According to optB88-vdW//rev-vdW-DF2, CH3CHOH on CO-precovered Mo(110) (10.7 CO/nm²) (slab area 1.12 × 10⁻¹⁴ cm² per cell) (remark: the same calculation in rev-vdW-DF2 missed its lab check on clean surfaces; includes a transfer of charge that depends on the cell, and is probably overstated; it binds differently on the clean surface) has an E_ads − E_ads(clean surface), positive if weaker of 0.76 eV.